First-principles data

Crystal  Case  Functional  Remark  Result
α-cristobalite SiO2(101) with 4.9 single silanols per nm²  surface O atom (bonded to Si, and to Ga of the adsorbate; 0.4 Å below the adsorbate-free surface's top heavy atom) beside the adsorbed product of the step O-GaCl2* + Sb(SiMe3)3 → O-GaCl(Sb(SiMe3)2)* + SiMe3Cl (earlier: GaCl3 monomer binds at O-H and loses Cl as HCl), coverage 0.61 per nm²  r²SCAN on r²SCAN+rVV10 geometries  the product may have lower forms; less sure, as electrons probably drifted into a level that the hole pulls down  O Bader charge (core-hole state, incl. hole charge) -0.85 e
corundum (Al2O3)  Ga atom occupying an Al lattice site complexed with a Ca atom occupying an Al lattice site (GaAl–CaAl), net charge -1 e  r2SCAN meta-GGA  -  Bader charge of one O atom 1.4 Å from the defect center -1.55 e; Bader charge of one O atom 1.5 Å from the defect center -1.53 e; Bader charge of one O atom 2.3 Å from the defect center -1.62 e; Bader charge of one O atom 2.5 Å from the defect center -1.65 e; Bader charge of one O atom 2.6 Å from the defect center -1.58 e; Bader charge of one O atom 2.7 Å from the defect center -1.63 e
clean monoclinic HfO2(001) slab  O atom (bonded to C, and to Hf of the surface) of intact adsorbed HCOOH, adsorbed at a surface density of 0.95 × 10¹⁴ per cm²  r²SCAN on r²SCAN+rVV10 geometries  the surface is metastable, as it has a lower form; at best metastable, as a reacted form is lower; a bond of the surface opens  Bader atomic charge q(O) in the electronic ground state -1.28 e; O Bader charge (core-hole state, incl. hole charge) -0.73 e; number of electrons gained by the adsorbate on core-hole formation from Bader analysis, which overestimates the charge transfer 0.35